{"formula": "Mg/Si co-doped zinc-blende AlN (12.5% Mg and 12.5% Si, as fractions of cation sites)", "case": "unstressed, disorder represented by a single Al36Mg6Si6N48 quasirandom cell", "xc": "r2SCAN+rVV10", "volume per cation site [Å³]": 20.93}
{"formula": "low-density non-crystalline InGaZnO4 (mass density 5.53 g/cm³)", "case": "O atom (bonded to 3 In and 1 Zn; 3.26 Å from the defect) at an O vacancy (charge 0; the missing O was bonded to 2 Ga and 3 Zn; nearest metals Zn at 1.7 Å, Ga at 1.7 Å, Ga at 2.3 Å, Zn at 2.4 Å and Zn at 2.5 Å)", "xc": "DFT (r2SCAN)", "remark": "such values missed their lab check; a learned potential made the glass; the sign means little, as η is near 1", "quadrupole coupling C_Q of ¹⁷O [MHz]": 0.88, "field-gradient asymmetry η": 0.99}
{"formula": "the aqueous cleavage of the Si-O bond of Si(OH)F2-OSiH3 (a cluster model of SiO2) by water (helped by H2SO4)", "case": "3 further explicit waters, etchant at 1 mol/L, its parts already together, associative path", "xc": "PBE0-D3(BJ)/SMD//B3LYP-D4", "remark": "this method missed its lab check", "Gibbs energy barrier at 25 °C (largest rise from the reactants or any minimum reached first) [kJ/mol]": 56.3, "log10 of the Eyring rate per bond in s⁻¹ (25 °C, 1 mol/L of preassociated etchant)": 2.9}
{"formula": "a-InGaZnO (In:Ga:Zn = 10:1:1)", "case": "In atom (bonded to 6 O; to 5 O without the defect; 2.84 Å from the defect) at interstitial H (charge -1; as a hydroxyl; nearest metals In at 2.5 Å, In at 2.8 Å, In at 2.8 Å, Ga at 2.8 Å and Zn at 2.9 Å)", "xc": "DFT (r2SCAN)", "remark": "not checked against measurements; a learned potential made the glass; it may ionize in a larger cell; metals trap two of the electrons, and in HSE06 such forms are almost never as stable as charge +1; includes a lasting rearrangement of the glass; without the cell's charged background, about 0.2 eV higher per unit of positive charge; with the core hole its sign may differ", "initial-state In 1s binding-energy shift (relative to its element's mean in the defect-free film) [eV]": -0.84, "initial-state In 1s binding-energy shift (relative to the same atom without the defect) [eV]": -0.73}